C15H16N4O in P-1
functional: r2SCAN+rVV10
DOS effective mass md* of the conduction band: 6.9 m0
effective density of states at the conduction band edge at 300 K: 4.6e+20 per cm³
energy separation to the next conduction band: 0.09 eV
effective hole mass: 7.3 m0
DOS effective mass m*_DOS (holes): 7.9 m0
valence-band effective DOS at 300 K: 5.6e+20 per cm³

CsK2OsO4 in I-4m2
functional: r2SCAN meta-GGA
conduction-band effective mass parallel to the ab plane: 10 m0
electron effective mass along c: 16 m0

Rb2CrBr2Cl2 in Cmce
functional: r2SCAN+U+rVV10
energy above hull (E_hull): 0.0 meV/atom
crystal density: 3.55 g/cm³

Sr2NpMoO6 in P2_1/c
functional: r2SCAN+U
atomic volume: 14.3 Å³ per atom

Nb2PtSn in P4/mmm
functional: r2SCAN meta-GGA
reflectivity (450 nm): 45 %
reflectivity (550 nm): 56 %
reflectivity (633 nm): 58 %
reflectivity (650 nm): 58 %

Sr2Pt4In3Bi in P-4m2
functional: r2SCAN meta-GGA
N(EF): 0.38 per eV per atom

Nd2InGe2 in P4/mbm
functional: r2SCAN meta-GGA
ε′(633 nm): 4.2
optical dielectric constant (imaginary part, 633 nm): 25

InTa2Se2S2 in Imm2
functional: r2SCAN meta-GGA
theoretical E_gap with SO coupling: 0.00 eV

Ti6C4Sb in Cmcm
functional: r2SCAN meta-GGA
N(EF): 0.28 per eV per atom

HfIrPd2 in P4/mmm
functional: r2SCAN meta-GGA
per-atom electron population of the occupied Hf(5d) states: 2.9
Hf 5d-band center vs. EF (occupied states): -3.15 eV
per-atom electron population of the occupied Ir(5d) states: 8.1
Ir 5d-band center vs. EF (occupied states): -2.50 eV
per-atom electron population of the occupied Pd(4d) states: 9.2
Pd 4d-band center vs. EF (occupied states): -3.32 eV

Y3Sc2Cu3 in Immm
functional: r2SCAN meta-GGA
NN Sc–Cu separation: 2.76 Å
NN Y–Cu separation: 2.98 Å

BaPt2Sb2 in P4/nmm
functional: r2SCAN meta-GGA
N(EF): 0.55 per eV per atom